Calculated properties

At the r²SCAN level, Sr2AuO2F (R-3m) shows an electrons per atom (filled shells, Au 5d) of 9.4, a band centre from the valence band top (filled shells, Au 5d) of -2.45 eV, an electrons per atom (filled shells, O 2p) of 5.2, a band centre from the valence band top (filled shells, O 2p) of -2.09 eV, an electrons per atom (filled shells, F 2p) of 5.8 and a band centre from the valence band top (filled shells, F 2p) of -4.43 eV.
At the r²SCAN level, Ir$_{2}$InB$_{2}$ (Fddd) shows a states at the Fermi level per eV per atom of its element (Ir 5d) of 0.18, a states at the Fermi level per eV per atom of its element (In 5s) of 0.059, a states at the Fermi level per eV per atom of its element (In 5p) of 0.20 and a states at the Fermi level per eV per atom of its element (B 2p) of 0.084.
According to r2SCAN+rVV10 shifted to the HSE06 gap, Sr$_{2}$Ge$_{2}$Se$_{5}$ (P2$_{1}$/c) has a calculated onset above band gap of 0.24 eV, an onset of direct absorption at 10 per μm of 2.78 eV, a direct absorption at 589 nm of 0.00 per μm and an efficiency of an ideal solar cell 0.5 μm thick by direct absorption of 13.8 %.
At the HSE level, CmZnPO (R$\bar{3}$m) shows a calculated least direct gap of 1.90 eV and a calculated band gap with spin-orbit coupling of 1.82 eV.
At the r²SCAN level, ScTaPd14 (P4/mmm) shows a quadrupole coupling size (Ta) of 469 MHz and a highest NQR line (Ta) of 101 MHz.
At the r²SCAN level, Y$_{8}$P$_{3}$NSe$_{4}$ (R$\bar{3}$m) shows a states at the Fermi level per eV per atom of its element (Y 4d) of 0.52, a states at the Fermi level per eV per atom of its element (P 3p) of 0.062, a states at the Fermi level per eV per atom of its element (N 2p) of 0.049 and a states at the Fermi level per eV per atom of its element (Se 4p) of 0.071.
At the r²SCAN level, AgCrHfSe4 (Imma) shows a band centre from the valence band top (filled shells, Se 4p) of -3.05 eV.
According to r2SCAN+U shifted to the HSE06 gap, Ba2VO(PO4)2 (C2/c) has a refractive index at 589 nm (at 6° from c) of 1.69, a refractive index at 589 nm (nearly perpendicular to the bc plane) of 1.69 and a refractive index at 589 nm (along b) of 1.75.
According to HSE, Pb₄LiK₂Rb (#63) has a calculated least direct gap of 0.72 eV, a calculated band gap with spin-orbit coupling of 0.52 eV and a calculated least direct gap with spin-orbit coupling of 0.65 eV.
At the r²SCAN level, Mg$_{4}$NbPt$_{5}$ (P4/mmm) shows a shear modulus of 73.0 GPa, a Young's modulus of 189 GPa, a Poisson ratio of 0.29, a density of 12.4 g/cm³, a hydrostatic bulk modulus of 151 GPa and a universal anisotropy index of 0.73.
At the r²SCAN level, triclinic CaHPO$_{4}$ (P1) shows an electrons per atom (filled shells, H 1s) of 0.4, a band centre from the valence band top (filled shells, H 1s) of -7.57 eV, an electrons per atom (filled shells, P 3p) of 1.1, a band centre from the valence band top (filled shells, P 3p) of -4.81 eV, an electrons per atom (filled shells, O 2p) of 5.1 and a band centre from the valence band top (filled shells, O 2p) of -2.66 eV.
At the r²SCAN level, CdHf(PO$_{4}$)$_{2}$ (C2/m) shows a formation energy of -2.6 eV/atom.
At the r2SCAN+rVV10 level, Ba$_{3}$As$_{4}$O (P2$_{1}$/c) shows an electron density of states mass of 1.2 m_e, an effective density of conduction states at 300 K of 3.2e+19 per cm³, a distance to the next conduction band of 0.00 eV, a hole mass of 1.4 m_e, a hole density of states mass of 2.2 m_e and an effective density of valence states at 300 K of 7.9e+19 per cm³.
According to r²SCAN, Zr4AuIn3 (P4/mmm) has a calculated band gap of 0.0 eV.
According to r2SCAN+rVV10, BiAlCl$_{6}$ (P2$_{1}$/c) has a hole density of states mass of 22 m_e, an effective density of valence states at 300 K of 2.5e+21 per cm³ and a distance to the next valence band of 0.00 eV.
At the r²SCAN level, YbP2N4 (Cc) shows a net magnetic moment of 0.0 μB/atom.
According to r²SCAN, Ca2InGa2 (C2/m) has a plasma frequency of 3.10 eV, a rms Fermi velocity of 5.10 ×10⁵ m/s, a resistivity times mean free path of 27.7 ×10⁻¹⁶ Ω m², a lowest plasma frequency of 2.34 eV, a highest plasma frequency of 3.88 eV and a resistivity times mean free path along best axis of 17.4 ×10⁻¹⁶ Ω m².
At the r2SCAN+rVV10 level, Fr2PtI6 (Fm-3m) shows a volume of 41 Å³/atom.
According to r²SCAN, Ti$_{4}$MoIr$_{5}$ (P4/mmm) has a states at the Fermi level per eV per atom of its element (Ti 3d) of 1.15, a states at the Fermi level per eV per atom of its element (Mo 4d) of 0.83 and a states at the Fermi level per eV per atom of its element (Ir 5d) of 0.35.
At the HSE level, ErCu3O2(SeO3)2Cl (Pmmn) (remark: 4f moments left out) shows a sizes of the largest moments within atomic spheres (Cu) of 0.74 μB and a sizes of the largest moments within atomic spheres (O) of 0.20 μB.
At the r²SCAN level, HfTi$_{2}$Si$_{2}$ (P4/mbm) shows a field gradient Vzz (Hf) of -2.92 ×10²¹ V/m², a field gradient's asymmetry (Hf) of 0.00, a quadrupole coupling size (Hf) of 238 MHz, a highest NQR line (Hf) of 51.1 MHz, a field gradient Vzz (Ti) of 0.60 ×10²¹ V/m² and a field gradient's asymmetry (Ti) of 0.38.
According to r²SCAN, Co4Zn5 (I4/mmm) has an absorption of a small sphere in water (400 to 700 nm) of 16 μm²/μm³ and an absorption of a small sphere in water (700 to 1350 nm) of 6.9 μm²/μm³.
According to r2SCAN+rVV10, TlInP$_{2}$S$_{7}$ (C2) has a volume of 24 Å³/atom.
At the r2SCAN+rVV10 level, NaAgOsBr$_{6}$ (P$\bar{3}$1c) shows a field gradient Vzz (Na) of 0.24 ×10²¹ V/m², a field gradient's asymmetry (Na) of 0.26, a quadrupole coupling size (Na) of 0.597 MHz, a highest NQR line (Na) of 0.302 MHz, a field gradient Vzz (Ag) of 1.89 ×10²¹ V/m² and a field gradient's asymmetry (Ag) of 0.29.
At the r²SCAN level, YGa$_{2}$Bi (P4/mmm) shows an interband ε2 (0.5 eV) of 140, an interband ε2 (0.75 eV) of 95, an interband ε2 (1 eV) of 56, an interband ε2 (1.25 eV) of 44, an interband ε2 (1.5 eV) of 37 and an interband ε2 (2 eV) of 27.
According to r²SCAN, La3PtCu2In3 (P-62m) has a reflectance (450 nm) of 56 %, a reflectance (550 nm) of 54 %, a reflectance (633 nm) of 54 % and a reflectance (650 nm) of 54 %.
According to r²SCAN, ordered Cs$_{0.5}$Na$_{0.5}$N$_{2}$ (I4$_{1}$/amd) has a plasma frequency of 1.91 eV, a rms Fermi velocity of 3.06 ×10⁵ m/s, a resistivity times mean free path of 45.6 ×10⁻¹⁶ Ω m², a lowest plasma frequency of 1.02 eV, a highest plasma frequency of 2.22 eV and a resistivity times mean free path along best axis of 34.4 ×10⁻¹⁶ Ω m².
According to r2SCAN+rVV10, CsKCu$_{2}$I$_{4}$ (I222) has an electrons per atom (filled shells, Cs 5p) of 6.0, a band centre from the valence band top (filled shells, Cs 5p) of -7.89 eV, an electrons per atom (filled shells, K 3p) of 6.0, a band centre from the valence band top (filled shells, K 3p) of -13.71 eV, an electrons per atom (filled shells, Cu 3d) of 9.8 and a band centre from the valence band top (filled shells, Cu 3d) of -1.05 eV.
At the r²SCAN level, NiCr2S4 (Fd-3m) shows a unscreened plasma energy of free electrons of 2.09 eV, a lowest plasmon of 21.19 eV, a sunlight absorbed by an opaque piece of 67 %, a daylight through a 10 nm film of 47 % and a mean interband ε2 from 800 to 2500 nm of 7.4.
According to r²SCAN, La$_{4}$AgGa$_{2}$ (R$\bar{3}$m) has a net magnetic moment of 0.1 μB/atom.
At the r2SCAN+rVV10 level, C12H16CdK2N12O16 (C2/m) shows an electrons per atom (filled shells, O 2p) of 4.8, a band centre from the valence band top (filled shells, O 2p) of -2.71 eV, an electrons per atom (filled shells, N 2p) of 4.0, a band centre from the valence band top (filled shells, N 2p) of -4.85 eV, an electrons per atom (filled shells, H 1s) of 0.4 and a band centre from the valence band top (filled shells, H 1s) of -7.08 eV.
At the r²SCAN level, Ba2CoRhGa6 (R-3m) shows a mean Bader basin volume (Ba) of 26.6 Å³, a mean Bader basin volume (Co) of 15.6 Å³, a mean Bader basin volume (Rh) of 23.2 Å³ and a mean Bader basin volume (Ga) of 19.9 Å³.